## Cu4InGa3O8 (P-3m1), +1% biaxial strain in the (10-10) plane
optB88-vdW results
remark: doubtful
orientationally averaged effective hole mass (harmonic average): 1.805 m0

## In5Sc3N8 (Cmm2, no. 35)
DFT (PBEsol) results
orientationally averaged effective hole mass (harmonic average): 0.650 m0

## Pb3Ti2SnO9 (Pm, no. 6), +1.5% biaxial strain in the (001) plane
LDA+U results
orientationally averaged effective hole mass (harmonic average): 0.610 m0

## Li2TaNbO6 (R-3, no. 148), +2% biaxial strain in the (0001) plane
mBJ results
orientationally averaged effective hole mass (harmonic average): 2.586 m0